Simulation summary

At the the study of adsorption in BEEF-vdW (on RPBE's structures) level, the (201) surface of Nb4O5 (P42/nmc) shows a spread of the adsorption energy of CO over BEEF-vdW's ensemble of 0.20 eV.

According to the study of adsorption in BEEF-vdW (on RPBE's structures), CGaTa3(130) (Cmcm) has a spread of the adsorption energy of CO over BEEF-vdW's ensemble of 0.22 eV.

According to the study of adsorption in BEEF-vdW (on RPBE's structures), AlCZr2 MAX phase(0001) (P63/mmc) has a spread of the adsorption energy of CO over BEEF-vdW's ensemble of 0.28 eV.

At the the study of adsorption in BEEF-vdW (on RPBE's structures) level, Ca2P3Pt7Ti(116) (I-4m2) shows a spread of the adsorption energy of CO over BEEF-vdW's ensemble of 0.11 eV.

At the the study of adsorption in BEEF-vdW (on RPBE's structures) level, HfTaV4(311) (F-43m) shows a spread of the adsorption energy of CO over BEEF-vdW's ensemble of 0.28 eV.

According to the study of adsorption in BEEF-vdW (on RPBE's structures), C3In2Zr5(0001) (R-3m) has a spread of the adsorption energy of CO over BEEF-vdW's ensemble of 0.25 eV.

At the the study of adsorption in BEEF-vdW (on RPBE's structures) level, GeIrV6(100) (Pm-3) shows a spread of the adsorption energy of CO over BEEF-vdW's ensemble of 0.21 eV.

At the the study of adsorption in BEEF-vdW (on RPBE's structures) level, rock-salt NZr(100) (slab: large) shows a spread of the adsorption energy of CO over BEEF-vdW's ensemble of 0.17 eV.

At the the study of adsorption in BEEF-vdW (on RPBE's structures) level, NaNb2O4(010) (Pbcm) shows a spread of the adsorption energy of CO over BEEF-vdW's ensemble of 0.21 eV.

At the the study of adsorption in BEEF-vdW (on RPBE's structures) level, CGaV3(130) (Cmcm) shows a spread of the adsorption energy of CO over BEEF-vdW's ensemble of 0.22 eV.

At the the study of adsorption in BEEF-vdW (on RPBE's structures) level, MgN6Ti5(10-1) (C2/m) (slab: large) shows a spread of the adsorption energy of CO over BEEF-vdW's ensemble of 0.16 eV.

According to the study of adsorption in BEEF-vdW (on RPBE's structures), TiV2(001) (I4/mmm) has a spread of the adsorption energy of CO over BEEF-vdW's ensemble of 0.25 eV.

According to the study of adsorption in BEEF-vdW (on RPBE's structures), InN2Zr3(0001) (P63/mmc) (slab: large) has a spread of the adsorption energy of CO over BEEF-vdW's ensemble of 0.29 eV.

According to the study of adsorption in BEEF-vdW (on RPBE's structures), the (10-10) surface of Li6Pt2Cu (P6/mmm) (slab: large) has a spread of the adsorption energy of CO over BEEF-vdW's ensemble of 0.28 eV.

According to the study of adsorption in BEEF-vdW (on RPBE's structures), MoW6(21-31) (R-3) has a spread of the adsorption energy of CO over BEEF-vdW's ensemble of 0.13 eV.

At the the study of adsorption in BEEF-vdW (on RPBE's structures) level, AlCV2 MAX phase(0001) (P63/mmc) (slab: large) shows a spread of the adsorption energy of CO over BEEF-vdW's ensemble of 0.20 eV.

At the the study of adsorption in BEEF-vdW (on RPBE's structures) level, B2CoMo2(112) (Immm) shows a spread of the adsorption energy of CO over BEEF-vdW's ensemble of 0.16 eV.

At the the study of adsorption in BEEF-vdW (on RPBE's structures) level, Hf3OZr(001) (Cm) shows a spread of the adsorption energy of CO over BEEF-vdW's ensemble of 0.36 eV.

At the the study of adsorption in BEEF-vdW (on RPBE's structures) level, B8Ru6Ta7(12-31) (P6/m) shows a spread of the adsorption energy of CO over BEEF-vdW's ensemble of 0.13 eV.

At the the study of adsorption in BEEF-vdW (on RPBE's structures) level, NbPt2(110) (Immm) shows a spread of the adsorption energy of CO over BEEF-vdW's ensemble of 0.14 eV.

According to the study of adsorption in BEEF-vdW (on RPBE's structures), C3HfTa2(010) (Immm) has a spread of the adsorption energy of CO over BEEF-vdW's ensemble of 0.13 eV.

At the the study of adsorption in BEEF-vdW (on RPBE's structures) level, CTa3V3(111) (Fd-3m) shows a spread of the adsorption energy of CO over BEEF-vdW's ensemble of 0.24 eV.

According to the study of adsorption in BEEF-vdW (on RPBE's structures), α-BMo(112) has a spread of the adsorption energy of CO over BEEF-vdW's ensemble of 0.14 eV.

According to the study of adsorption in BEEF-vdW (on RPBE's structures), cubic BaNbO3(100) has a spread of the adsorption energy of CO over BEEF-vdW's ensemble of 0.13 eV.